Simulation summary

1. La-doped wurtzite GaN with La on 25% of cation sites, stress-free, single Ga36La12N48 special quasirandom structure, lowest-barrier path found without constraints for polarization reversal in 48 formula units: HSE06 on r2SCAN+rVV10 geometries (remark: not checked against measurements) ferroelectric switching energy barrier 48.8 meV per formula unit
2. alpha-quartz silica (P3_221), arsenic substitutional on oxygen, net spin moment: 1 μB for charge +2, 0 μB for charge +1, metastable defect configuration for charge +2: DD-r2SCAN (remark: the spin is unsure; a lower electronic state was found; a lower state was found; such values missed their lab check) Eem for electron capture at q = +2 (vertical, if radiative) 6.08 eV, vertical photoionization energy for electron emission from charge state +1 9.59 eV, Eem for hole capture at q = +1 (vertical, if radiative) 0.99 eV, vertical hole photoionization energy of the defect in charge state +2 4.50 eV
3. Ru(cyclo[CH2CHCHCHCHCH])* → Ru* + cyclo[CH2CHCHCHCHCH]* on Al-terminated RuAl(100): r2SCAN+rVV10//rev-vdW-DF2 (remark: the same calculation in rev-vdW-DF2 missed its lab check; DFT didn't follow the whole path) activation energy from the adsorbed reactant 2.57 eV
4. (Zn, Hf) co-doped layered hexagonal GaN with 8.33% Zn and 8.33% Hf on the cation sites, layers held flat, zero pressure, one Ga40Zn4Hf4N48 SQS: HSE06 on r2SCAN+rVV10 geometries (remark: not checked against measurements) E_VBM − E_VBM(wurtzite), aligned at the anions 0.36 eV, CBM relative to wurtzite CBM (aligned at the anions) -0.03 eV
5. amorphous mixed oxide of indium, gallium and zinc in the atomic proportions 1:1:4, Ga atom (bonded to 4 O; 3.58 Å from the defect) at interstitial H (charge -1; as H on metal; nearest metals In at 1.8 Å, In at 2.0 Å, Zn at 3.0 Å, Zn at 3.0 Å and Zn at 3.2 Å): LAK on r2SCAN geometries (remark: such values missed their lab check; a learned potential made the glass; usually not the lowest form at this charge; includes a lasting rearrangement of the glass) ⁷¹Ga quadrupole coupling constant (C_Q) -11.2 MHz
6. Fe adatom on a free-standing 1H-MoSe2 monolayer containing a single top-layer Se vacancy: rev-vdW-DF2 on r2SCAN+rVV10 geometries (remark: not checked against measurements) energy barrier for penetration through the sheet from above, measured from the landing site 2.68 eV, crossing barrier from the lower face to the upper face, with the landed adatom as initial state 0.79 eV
7. one V atom on a free-standing octahedral (1T) SnS2 monolayer missing one S atom from the upper face and a nearest S atom from the lower face: r2SCAN+rVV10 (remark: not checked against measurements; may not be converged; a trap on the path costs more to leave; assumes that the spin changes freely) energy barrier for passing through the monolayer from the landing site 1.17 eV
8. V_O near the a-Al2O3/a-InGaZn4O7 interface, 1.4 Å into the amorphous InGaZn4O7 from interface 2, total charge +1, reaction: H in the O vacancy → the vacancy + H on a nearby anion: HSE06 + transition-state theory with a kT/h prefactor (remark: one path at one site in one model; the products have a lower arrangement; not checked against measurements) log10 of the ZPE-corrected reverse rate constant in s⁻¹ at 125 °C 4.2, log10 of the ZPE-corrected reverse rate constant in s⁻¹ at 400 °C 8.0
9. clean (110) facet of W, MoCl5 adsorbed on a full inhibitor layer of dichlorodimethylsilane (bound by SiMe2Cl2 → SiC2H6* + 2 Cl*; 2.0 per nm²), less one molecule per cell,, slab cell with a surface area of 1.48 nm²: transition-state theory on r2SCAN+rVV10 (remark: not checked against measurements; the inhibitors move aside, over an unknown barrier; with estimated vibrations) Arrhenius activation energy of molecular desorption at 400 °C 6.56 eV, log10 of the prefactor of molecular desorption in s⁻¹ at 400 °C 18.7, log10(k_des/s⁻¹) for molecular desorption at 250 °C -44.6, log10(k_des/s⁻¹) for molecular desorption at 400 °C -30.5, log10(k_des/s⁻¹) for molecular desorption at 550 °C -21.5
10. Al(CH3)BrCl on Al-terminated Al3Ta(110): rev-vdW-DF2 C–H bond length in the adsorbate 1.10 Å, Al–Cl bond length in the adsorbate 2.39 Å
11. α-alumina, ruthenium at an interstitial site, net spin moment: 1 μB for charge -1, 0 μB for charge -2: DD-r2SCAN (remark: one charge is never the lowest (negative U); such values missed their lab check) Eem for electron capture at q = -1 (vertical, if radiative) 0.56 eV, vertical photoionization energy for electron emission from charge state -2 4.29 eV, Eem for hole capture at q = -2 (vertical, if radiative) 5.86 eV, vertical hole photoionization energy of the defect in charge state -1 9.59 eV
12. aqueous [Pd(OH)3(H2O)]⁻, square planar, singlet: ωB97M-V/SMD//B3LYP-D4 with no outer waters net atomic charge of palladium from intrinsic atomic orbitals 0.93 e, mean IAO fragment charge per hydroxido ligand -0.69 e, IAO charge on the water ligand 0.14 e, charge of the most positive hydrogen atom in the intrinsic atomic orbital basis 0.437 e
13. H/Cu(100) with 7.9 H atoms nm⁻² adsorbed on the originally clean surface, A = 1.01 nm² per surface cell: rev-vdW-DF2//r2SCAN+rVV10 (remark: a rebuilt layer, which a real surface needn't reach; r2SCAN+rVV10 missed its lab check on level shifts) electron work function 4.87 eV, Δφ vs. the unmodified surface 0.11 eV
14. single C-for-Si substitution 5.0 Å under the mixed Si–Ti termination of TiSi(210), axes b < c < a: RPBE on rescaled rev-vdW-DF2 geometries (remark: the same calculation in rev-vdW-DF2 missed its lab check on pure metals) C-on-Si formation energy E_form (chemical potentials: gas-phase CH4 − 2 H2 for C, elemental solid for Si) 3.34 eV
15. clean (110) facet of Mo, Mo(CO)6 adsorbed on a full inhibitor layer of benzenethiol (bound by PhSH → C6H5* + S* + ½ H2; 2.0 per nm²), less one molecule per cell,, lateral cell area 1.54 nm², under 10 Pa of gas: transition-state theory on rev-vdW-DF2//r2SCAN+rVV10 (remark: not checked against measurements; the adsorbed molecule has taken so much charge that it has all but reacted; with estimated vibrations) log10 of the equilibrium site occupancy (fraction of sites) by the intact molecule at 250 °C, neglecting reactions 0.0
16. fluorinated monoclinic HfO2(-111) surface with 18.3 F atoms per nm², one impact of a neutral 5 eV F atom, incident along the normal, on a line that passes 1.14 Å from F 1.0 Å above the top and 1.30 Å from Hf 0.5 Å below the top, slab at 0 K, at the moment of the greatest force on the projectile: PBEsol on r2SCAN geometries (remark: not checked against measurements; one trajectory, not a mean) potential energy relative to the slab at rest and the projectile at infinity 0.80 eV
17. dimerized Si(100) (2×1) with a monolayer of H, one on each dimer atom, surface Si atom (bonded to 3 Si, and to Mo of the adsorbate; 0.1 Å above the adsorbate-free surface's top heavy atom) beside the adsorbed product of the step Si-H* + Mo(NtBu)2(NMe2)2 → Si-Mo(NtBu)2(NMe2)* + HNMe2, θ = 0.85 nm⁻²: r2SCAN+rVV10 (remark: the product may have lower forms) d_min(Si–Si) 2.37 Å, longest Si-Si bond distance 2.42 Å, Si–Mo(ads) bond length 2.62 Å
18. gaseous GeH3: ωB97X-D3(BJ) dipole moment 0.02 D
19. WO3 (tungsten trioxide) (P2_1/c), boron at an interstitial site: DFT-r2SCAN nearest-neighbour B–O distance, charge state +3 1.36 Å
20. added Ir atom in a-Si3N4, in charge state +1, EF = (E_VBM + E_CBM)/2, averaged over the most favourable site per cell: DFT-r2SCAN (remark: not checked against measurements; a learned potential made the glass; the guest binds to a flaw of the glass in some cells) formation energy with μ_Ir = E(bulk Ir) 2.87 eV, solution energy relative to a free Ir atom -4.23 eV
21. threefold-coordinated Si atom bonded to two Si and one O, close to the HfO2/Si(001) interface, 0.4 Å into the Si from interface 1, the upper (001) face of Si against HfO2, total charge +1, reaction: among the atoms of Si-H + H in a bond of the channel, a step that breaks Si-H, Si-O and Si-H and forms Si-Si, Si-H, O-H and Hf-O: DFT-r2SCAN (remark: one path at one site in one model; a more direct path may be much lower; not checked against measurements) forward activation energy 2.82 eV, reverse reaction barrier 1.93 eV
22. gas-phase reaction Si(CH3)3(N(CH3)2) + SiF(OSiH3)3 → SiF(CH3)3 + Si(OSiH3)3(N(CH3)2), second reactant: a molecular model of a fluoride; surface modeled: silica: ωB97X-D3(BJ) bond length r(Si–N) (reactant 1, reacting bond) 1.74 Å, Mayer bond order of the first reactant's reacting silicon–nitrogen bond 1.07, q(Si) (Hirshfeld, reactant 1) 0.41 e, bond distance d(Si–F) (reactant 2, reacting bond) 1.58 Å, MBO of the reacting Si–F bond in reactant 2 1.22, partial atomic charge (Hirshfeld) on the reacting silicon of the second reactant 0.63 e
23. indium gallium oxide (amorphous, 2 In per 1 Ga), In atom (with a share of the trapped electrons; neighbours O at 2.18, 2.18, 2.18 and 2.21 Å; nearest metal In at 2.82 Å; 1.88 Å from the defect) at an O vacancy holding one H (charge -1; as H on metal; the missing O was bonded to 2 In and 1 Ga; nearest metals In at 1.4 Å, In at 1.9 Å, Ga at 2.2 Å, In at 3.4 Å and In at 3.4 Å): DFT-r2SCAN (remark: a learned potential made the glass; metals trap two of the electrons, and in HSE06 such forms are almost never as stable as charge +1) change in s-orbital occupation in the atomic sphere relative to the same atom in the defect-free structure 0.10
24. LaSi2 (lanthanum disilicide) (I4_1/amd), 0.2 at.% La-rich: r2SCAN + dilute-defect thermodynamics (remark: this method missed its lab check on diffusion in compounds) in-plane (⟂ c) effective diffusion activation energy at 300 °C, Si vacancy mechanism, including formation and migration terms 0.60 eV, Ea = E_f + Em for diffusion in the ab plane mediated by La antisite-vacancy pairs at 300 °C, effective value 4.17 eV
25. substrate-free HfO2 film 6 cation layers thick, cut parallel to the (-111) plane of the monoclinic P21/c crystal, unpassivated, 44 Å² cell containing 2 In_Hf and 1 oxygen vacancy, dopants in the first cation layer at the surface: one-shot HSE06 on r2SCAN+rVV10 orbitals and geometries (remark: the same calculation in r2SCAN+rVV10 missed its lab check) segregation energy from the film's middle (negative if favorable) -0.921 eV per In
26. 3C-silicon carbide (F-43m), sodium substitutional on carbon, defect charge +3, Na in a relaxed off-site position, scattering by free carriers excluded, 1e20 defects per cm³: r2SCAN + T-matrix and Boltzmann transport (remark: this method missed its lab check on dopants that give free carriers; the defect's scattering is probably a little low; rough, as an atom is too loosely held to be harmonic) lattice contribution to thermal conductivity at 300 K including boundary scattering with Lb = 20 nm 27.6 W/(m·K), lattice contribution to thermal conductivity at 300 K including boundary scattering with Lb = 100 nm 57.4 W/(m·K), lattice contribution to thermal conductivity at 300 K including boundary scattering with Lb = 1000 nm 91.4 W/(m·K)
27. gaseous TeO2Cl, name: chlorodioxotellurium: ωB97X-D3(BJ) harmonic frequency 1 of 6 (lowest to highest) 149 cm^-1, harmonic frequency 2 of 6 (lowest to highest) 172 cm^-1, harmonic frequency 3 of 6 (lowest to highest) 214 cm^-1, harmonic frequency 4 of 6 (lowest to highest) 382 cm^-1, harmonic frequency 5 of 6 (lowest to highest) 543 cm^-1, harmonic frequency 6 of 6 (lowest to highest) 923 cm^-1
28. gas-phase reaction GeMe3(NHtBu) → GeMe3(NH2) + Me2C=CH2: ωB97M-V//PBE0-D3(BJ) (remark: not checked against measurements) reaction enthalpy change, ΔH_rxn (298 K) 61.7 kJ/mol, ΔG (298 K, 1 bar) 5 kJ/mol, ΔG (500 K, 1 bar) -35 kJ/mol, ΔG (700 K, 1 bar) -75 kJ/mol
29. ZrB2 (zirconium diboride) (P6/mmm), neutral vacant zirconium site: PBEsol on r2SCAN geometries (remark: not checked against measurements; may not be converged with the cell's size) formation energy with μ_Zr = E_bulk(Zr) 5.71 eV
30. gas-phase reaction BBr3 → BBr2 + Br: a collision-limit estimate on ωB97M-V//PBE0-D3(BJ) (remark: not checked against measurements) log10 of an upper bound on the high-pressure rate constant in s⁻¹ at 200 °C -28.1, log10 of an upper bound on the high-pressure rate constant in s⁻¹ at 300 °C -20.2, log10 of an upper bound on the high-pressure rate constant in s⁻¹ at 400 °C -14.6
31. cubic boron phosphide, arsenic at an interstitial site: r2SCAN with HSE06 band edges (remark: a lower state may be missing; not converged with the cell's size) ZPL position for hole capture by a center of charge -1 1.28 eV, relaxation energy for hole capture in charge state -1 0.21 eV, mean phonon energy ħω for hole capture at q = -1 51 meV, Huang–Rhys factor (lower bound) for hole capture in the -1 charge state 4.1, classical activation energy for non-radiative capture of a hole by the defect with charge -1 1.39 eV, emission bandwidth at 300 K for hole capture by a center of charge -1 0.28 eV
32. skutterudite rhodium triphosphide: rev-vdW-DF2 phonon cutoff frequency ν_max, excluding LO–TO splitting 471 cm^-1, zero-point vibrational energy (ZPVE) 0.057 eV/atom, phonon entropy at 298 K per mole of formula units 78.1 J/(mol K)